Computed values

*CHCHCH decomposition to *C2H2 + *CH over the Ni/Si-terminated (010) facet of NiSi (lattice constants b < a < c) / rev-vdW-DF2 (remark: the barrier may be too low, as DFT didn't follow the whole path) / C–C separation in the transition state of the bond undergoing scission: 2.10 Å / TS imaginary mode frequency with a frozen slab (absolute value): 255 cm-1 / q_Bader(ads) at the TS: -2.23 e / zero-point energy correction to the forward activation energy: -0.07 eV
the reaction cyclo[CCHCHCHCH]* → CHCHCHCHC* on Si-terminated HfSi(210) (axes b < c < a) / rev-vdW-DF2 (remark: a much lower path may exist) / C–C separation in the transition state of the bond undergoing scission: 2.06 Å / TS imaginary mode frequency with a frozen slab (absolute value): 432 cm-1 / q_Bader(ads) at the TS: -1.96 e / zero-point energy correction to the forward activation energy: -0.13 eV
conversion of adsorbed cyclic C(CHCH)CCCHCH into adsorbed CHCHCCHCHCC on NiAl(100) with Al termination / rev-vdW-DF2 / C–C separation in the transition state of the bond undergoing scission: 2.22 Å / TS imaginary mode frequency with a frozen slab (absolute value): 279 cm-1 / q_Bader(ads) at the TS: -3.87 e / zero-point energy correction to the forward activation energy: -0.09 eV
scission of a ring bond in cyclo[C(CHCH)CHCHCHCH]*, yielding CHCHCHCHCCHCH*, on Rh(100) / rev-vdW-DF2 / C–C separation in the transition state of the bond undergoing scission: 2.01 Å / TS imaginary mode frequency with a frozen slab (absolute value): 400 cm-1 / q_Bader(ads) at the TS: -0.54 e / zero-point energy correction to the forward activation energy: -0.07 eV
CHC(CH)O* → CHCO* + CH* on Al/Ru-terminated RuAl(110) / rev-vdW-DF2 / C–C separation in the transition state of the bond undergoing scission: 2.26 Å / TS imaginary mode frequency with a frozen slab (absolute value): 269 cm-1 / q_Bader(ads) at the TS: -1.38 e / zero-point energy correction to the forward activation energy: -0.07 eV
CH2CHCH* → CH2CH* + CH* on N/Ti-terminated TiN(100) / rev-vdW-DF2 / C–C separation in the transition state of the bond undergoing scission: 2.13 Å / TS imaginary mode frequency with a frozen slab (absolute value): 244 cm-1 / q_Bader(ads) at the TS: -0.41 e / zero-point energy correction to the forward activation energy: -0.01 eV
the reaction CCH2CH2CCCHCHC* → CCH2CH2C* + CCHCHC* on Ir(111) precovered with 3.9 N per nm², 1.03 nm² cell / rev-vdW-DF2 / C–C separation in the transition state of the bond undergoing scission: 1.95 Å / TS imaginary mode frequency with a frozen slab (absolute value): 568 cm-1 / q_Bader(ads) at the TS: -0.83 e / zero-point energy correction to the forward activation energy: -0.08 eV
conversion of adsorbed cyclic CCCHCHCHCH into adsorbed CCHCHCHCHC on Mo5Si3(110) with Si termination / rev-vdW-DF2 / C–C separation in the transition state of the bond undergoing scission: 2.14 Å / TS imaginary mode frequency with a frozen slab (absolute value): 267 cm-1 / q_Bader(ads) at the TS: -1.88 e / zero-point energy correction to the forward activation energy: -0.15 eV
CHCC(ads) → CH(ads) + C2(ads) on Al-terminated ZrAl3-type ZrAl3(110) / rev-vdW-DF2 / C–C separation in the transition state of the bond undergoing scission: 1.95 Å / TS imaginary mode frequency with a frozen slab (absolute value): 375 cm-1 / q_Bader(ads) at the TS: -3.98 e / zero-point energy correction to the forward activation energy: -0.07 eV
the reaction CH3C(C)NCCHN* → CH3C(C)NC* + HCN* on Al/Co-terminated CoAl(110) precovered with 3.3 AlCl per nm², 0.91 nm² cell / rev-vdW-DF2 (remark: the barrier may be too high, as the path starts above the reactants' lowest state) / C–C separation in the transition state of the bond undergoing scission: 1.92 Å / TS imaginary mode frequency with a frozen slab (absolute value): 527 cm-1 / q_Bader(ads) at the TS: -2.47 e / zero-point energy correction to the forward activation energy: -0.13 eV